Simulation summary

r²SCAN+rVV10 gives Ti2TaV3C4 in P-3m1 (at 4 GPa) a density of states N(E) averaged over approximately EF ± 0.2 eV of 0.441 states/eV per atom, a spin polarization P close to the Fermi level of 17.34 % and a max. atomic spin moment ms of 0.802 μ_B.
r²SCAN+rVV10 gives orthorhombic NbMoTe₄ (niobium molybdenum telluride) in Amm2 (-0.8% uniaxial strain parallel to [100]) a density of states N(E) averaged over approximately EF ± 0.2 eV of 0.555 states/eV per atom, a total energy per atom referenced to zero strain of 0.597 meV per atom and a uniaxial tensile stress (negative in compression) of -0.858 GPa.
GGA-PBEsol gives Fe2Pt3Ni2 in Cm a density of states N(E) averaged over approximately EF ± 0.2 eV of 1.033 states/eV per atom, a spin polarization P close to the Fermi level of -47.97 % and a max. atomic spin moment ms of 2.907 μ_B.
SCAN predicts that trigonal CaRh₂O₆ (calcium rhodium oxide) in P3̄1m (cell parameters taken from SrRh₂O₆) (remark: doubtful: the average over energy may be far from the value at the Fermi level itself, and can even change the other way) has a density of states N(E) averaged over approximately EF ± 0.2 eV of 0.511 states/eV per atom.
r²SCAN gives orthorhombic Al₃Ni₂CoZr₂Hf in Amm2 (biaxially strained by +2% in the (001) plane, cell otherwise fixed) a density of states N(E) averaged over approximately EF ± 0.2 eV of 0.650 states/eV per atom, a total energy per atom referenced to zero strain of 12.80 meV per atom and an average of the two in-plane principal stresses (tension taken as positive) of 6.236 GPa.
WC gives tetragonal intermetallic Pd₆AuAg in P4/mmm (cell parameters taken from Pd₆AuCu) (remark: doubtful) a density of states N(E) averaged over approximately EF ± 0.2 eV of 1.025 states/eV per atom.
TASK gives rhombohedral Pb₃Hg₂Te₅ (lead mercury telluride) in R3̄m a density of states N(E) averaged over approximately EF ± 0.2 eV of 0.178 states/eV per atom.
GGA-PBEsol gives GaBi in I4/m a density of states N(E) averaged over approximately EF ± 0.2 eV of 0.479 states/eV per atom.
DFT-LDA gives tetragonal RhNiP (rhodium nickel phosphide) in P4/nmm a density of states N(E) averaged over approximately EF ± 0.2 eV of 0.131 states/eV per atom, a VRH shear modulus G of 100.5 GPa, a modulus of elasticity (Hill average) of 268.6 GPa, a c11 of 353.1 GPa, a c12 of 220.0 GPa and a c13 of 211.4 GPa.
r²SCAN predicts that tetragonal intermetallic TiCo₂Al₅ in I4/mmm has a density of states N(E) averaged over approximately EF ± 0.2 eV of 0.448 states/eV per atom, a VRH shear modulus G of 103.9 GPa, a modulus of elasticity (Hill average) of 250.3 GPa, a c11 of 267.4 GPa, a c12 of 80.66 GPa and a c13 of 89.24 GPa.
r²SCAN predicts that monoclinic intermetallic Mn₂Fe₅Ni₃ in P2/m has a density of states N(E) averaged over approximately EF ± 0.2 eV of 0.684 states/eV per atom, a spin polarization P close to the Fermi level of -30.36 % and a max. atomic spin moment ms of 2.928 μ_B.
MS2 predicts that Ir4CoAl5 in P4/mmm (+2.4% biaxial strain in the (001) plane) has a density of states N(E) averaged over approximately EF ± 0.2 eV of 0.201 states/eV per atom, a spin polarization P close to the Fermi level of 19.74 % and a max. atomic spin moment ms of 0.830 μ_B.